a single Y adatom on Ti(0001)
functional: transition-state theory on r²SCAN+rVV10 with PBEsol's prefactor
remark: this method missed its lab check on barriers; only a scale, as the barrier is under 3 kT
rate constant k_hop(25 °C) per path, easiest direction: 6.4e+10 s⁻¹
rate constant k_hop(100 °C) per path, easiest direction: 1.1e+11 s⁻¹
rate constant k_hop(250 °C) per path, easiest direction: 2.1e+11 s⁻¹
rate constant k_hop(400 °C) per path, easiest direction: 3e+11 s⁻¹

Al2O3(0001) (α phase, clean surface), surface O atom (bonded to 2 Al, and to Si of the adsorbate; 0.1 Å above the adsorbate-free surface's top heavy atom) beside reacted SiMe2Cl2 (split into C2H6ClSi (on O) and Cl (on Al)), adsorbate coverage of 0.73 per nm²
functional: r²SCAN on r²SCAN+rVV10 geometries
remark: other products may be lower
net Bader charge of the oxygen atom in the ground state: -1.68 e
Bader charge of O with the core hole (hole charge included): -0.98 e

interstitial F near the interface of amorphous Al2O3 on amorphous InGaZn4O7, 7.0 Å into the amorphous InGaZn4O7 from interface 1, bonded to 1 In + 1 Zn at charge +1, bonded to 1 In + 1 Zn at charge -1
functional: DFT-HSE06
remark: one site in one model
total spin magnetisation in charge state +1: 0.00 Bohr magnetons
F–Zn bond length, the shortest bond of the F atom, in charge state +1: 2.041 angstrom
intrinsic atomic orbital charge, F atom, q = +1: -0.68 e

amorphous GaZnO_x (Ga/Zn = 1/1), Ga atom (bonded to 5 O; to 4 O without the defect; 2.78 Å from the defect) at interstitial H (charge +1; as a hydroxyl; nearest metals Zn at 2.2 Å, Zn at 2.5 Å, Ga at 2.7 Å, Zn at 2.7 Å and Ga at 2.8 Å)
functional: HSE06 on r²SCAN geometries
remark: such values missed their lab check; a learned potential made the glass; includes a lasting rearrangement of the glass
NQCC C_Q for Ga-71: 11.3 MHz

α-cristobalite SiO2(101) with 4.9 single silanols per nm², band of the Si-O stretch of OH bonded to Hf and Si (one mode per cell) at the reacting site before the step O-HfCl3* + MeOH → O-HfCl2(OMe)* + HCl (earlier: HfCl4 binds at O-H and loses Cl as HCl), 1.6 nm² cell
functional: r²SCAN+rVV10
⟨d⟩ of the stretching bonds: 1.675 angstrom
bond-projected interatomic force constant in Cartesian coordinates: 18.7 eV/Å²

solution reaction HCl + ZrF3(OSi(OH)3) → Si(OH)4 + ZrF3Cl (solvent: water), undissociated solutes at 1 mol L⁻¹ in pure water, no explicit solvent molecules
functional: ωB97M-V/SMD//B3LYP-D4
remark: checked against only a few measurements
Gibbs free energy of reaction at 25 °C: -9.7 kJ mol⁻¹
electronic energy change of the reaction: -3.4 kJ mol⁻¹

P-site vacancy with H added, near the interface of pseudomorphic In0.5Ga0.5As on InP(001), located in InP, interface 1 at a distance of 2.3 Å
functional: DFT-HSE06
remark: one site in one model; not checked against measurements
detachment energy of hydrogen as a free atom, with the charge state staying at +2: 2.84 eV
detachment energy of hydrogen as a free atom, with the charge state staying at +1: 1.84 eV
detachment energy of hydrogen as a free atom, with the charge state staying at 0: 2.49 eV
detachment energy of hydrogen as a free atom, with the charge state staying at -1: 2.00 eV
E_bind(H) (relative to the isolated atom, εF at the VBM of In0.5Ga0.5As, positive if exothermic): 2.36 eV
energy released on binding a free H atom with the Fermi level in the middle of the In0.5Ga0.5As band gap: 2.11 eV

ordered Ga0.5Al0.5Sb [#115], Sb-site N (N_Sb), alloy with an ordered atomic arrangement
functional: DD-RSH-CAM
remark: a charge may not be stable
lowest stable charge state: -2 e